Computed values

At the r²SCAN level, V$_{2}$PdAsTe in P2$_{1}$/m, #11 shows a mean distance from the V site to its first shell of neighbours of 2.691 Å.